DFT results

r2SCAN+rVV10 gives the reaction SnH3* + H* → SnH2* + H2(g) (elimination from an adsorbed fragment; the group's H leaves with the other site's H) at the two atoms of one dimer (Si-SnH3 and Si-H) on 2×1-reconstructed Si(001) with all other surface sites terminated by H (simulation box cross-sectional area: 2.36 nm2) a H–H separation in the transition state (bond formed in the reaction) of 0.79 Å, a saddle-point distance R(Sn···H) of the bond broken in the reaction of 2.60 Å, a saddle-point distance R(Si···H) of the bond broken in the reaction of 2.36 Å and a lower limit on ν<sub>i</sub> of the TS imaginary mode of 268 cm⁻¹.
r2SCAN+rVV10 gives the reaction H2 → H* + H* (dissociative adsorption) on bare Au(111) (1.16 nm² cell) a transition-state interatomic distance of the H–H bond broken in the reaction of 1.28 Å and a minimum possible magnitude of the imaginary frequency at the saddle point of 918 cm⁻¹.